Computed values

| Formula | System | Theory | Remark | Result |
|---|---|---|---|---|
| rearranged bare monoclinic ZrO2(001) after replacement of 5.6 O/nm² with 2 Br each | surface area of 1.07 nm² per cell | r2SCAN+rVV10 | a rebuilt layer, which a real surface needn't reach; from a provisional projection | mean ICOHP of the intact back bonds to O before the modification (lifted surface Zr bonded to 6 Br of the added atoms) -5.85 eV; mean ICOHP of the intact back bonds to O after the modification (lifted surface Zr bonded to 6 Br of the added atoms) -4.94 eV |
| TiO2-terminated tetragonal SrTiO3 (001), bare before modification, with 2.5 O/nm² substituted by 2 F each | surface area of 1.21 nm² per cell | r2SCAN+rVV10 | from a provisional projection | mean ICOHP of the intact back bonds to O before the modification (surface Sr bonded to 1 F of the added atoms) -0.58 eV; mean ICOHP of the intact back bonds to O after the modification (surface Sr bonded to 1 F of the added atoms) -0.55 eV |